{"compound": "In₆Co₄Ca (001)", "space_group": "I4̄2m", "system": "9.5 Å thick film", "method": "r²SCAN", "surface energy [J/m²]": 1.23}